Calculated properties

Task: estimate the r²SCAN with half a core hole result for the O atom (of those within 4 Å) whose 1s level changes most at an O vacancy (charge +2) in amorphous Ga-Zn oxide (Ga:Zn = 1:5) (remark: such values missed their lab check; a learned potential made the glass; some sites include a lasting rearrangement of the glass).
Answer: shift in the centre of gravity of the O K-edge absorption with respect to the same atom in the absence of the defect, mean across 29 sites -0.03 eV, defect-induced shift of the O K-edge XAS centroid for the same atom (lowest of 29 sites) -0.36 eV, ΔE$_{centroid}$ (O K-edge XAS, same atom with defect minus without, max over 29 sites) 0.41 eV, O K-edge XAS centroid shift std. dev. (1σ, 29 sites) 0.20 eV, change in centroid energy of an atom's O K-edge absorption on introducing the defect, averaged over the 5 sites with a first coordination shell of 1 Ga and 2 Zn 0.05 eV and change in centroid energy of an atom's O K-edge absorption on introducing the defect, averaged over the 12 sites with a first coordination shell of 1 Ga and 3 Zn -0.04 eV

Task: estimate the LAK with a full core hole on r²SCAN geometries result for the O atom (of those within 4 Å) whose 1s level changes most at an O vacancy (charge +2) in amorphous ternary oxide containing indium and zinc in a mole ratio of 5 to 1 (remark: such values missed their lab check; a learned potential made the glass; some sites aren't minima in HSE06; some sites include a lasting rearrangement of the glass).
Answer: shift in the centre of gravity of the O K-edge absorption with respect to the same atom in the absence of the defect, mean across 34 sites -0.09 eV, defect-induced shift of the O K-edge XAS centroid for the same atom (lowest of 34 sites) -0.79 eV, ΔE$_{centroid}$ (O K-edge XAS, same atom with defect minus without, max over 34 sites) 0.75 eV, O K-edge XAS centroid shift std. dev. (1σ, 34 sites) 0.34 eV, change in centroid energy of an atom's O K-edge absorption on introducing the defect, averaged over the 4 sites with a first coordination shell of 2 In and 1 Zn -0.09 eV and O K-edge NEXAFS centroid shift from the defect-free reference at the same atom, averaged over 7 sites with 3 In nearest neighbors 0.04 eV

Q: What does LAK with a full core hole on r²SCAN geometries give for the O atom (of those within 4 Å) whose 1s level changes most at an O vacancy (charge +2) in a-InGaZnO$_{4}$ obtained at a quenching rate of 3 K ps⁻¹ (remark: such values missed their lab check; a learned potential made the glass; some sites aren't minima in HSE06; some sites include a lasting rearrangement of the glass)?
A: The shift in the centre of gravity of the O K-edge absorption with respect to the same atom in the absence of the defect, mean across 38 sites is -0.10 eV, the defect-induced shift of the O K-edge XAS centroid for the same atom (lowest of 38 sites) is -0.56 eV, the ΔE$_{centroid}$ (O K-edge XAS, same atom with defect minus without, max over 38 sites) is 0.22 eV, the O K-edge XAS centroid shift std. dev. (1σ, 38 sites) is 0.19 eV, the change in centroid energy of an atom's O K-edge absorption on introducing the defect, averaged over the 4 sites with a first coordination shell of 2 In and 2 Ga is 0.02 eV and the O K-edge XANES centre-of-gravity shift relative to the defect-free host at the same atom, averaged over the 5 sites coordinated by 2 In, 1 Ga and 1 Zn is -0.15 eV.